{"formula": "Ga₂PAs", "sg": "#156", "case": "+0.8% biaxial strain in the (0001) plane", "xc": "GFN1-xTB (tight binding)", "ΔE vs. the undeformed cell [meV atom⁻¹]": 1.305, "⟨σ_∥⟩ (tension positive) [GPa]": 1.108}
{"formula": "Ge₅Si₉", "sg": "#160", "case": "+1% biaxial strain in the (10-10) plane, other dimensions held", "xc": "Tersoff (force field)", "ΔE vs. the undeformed cell [meV atom⁻¹]": 2.852, "⟨σ_∥⟩ (tension positive) [GPa]": 2.117}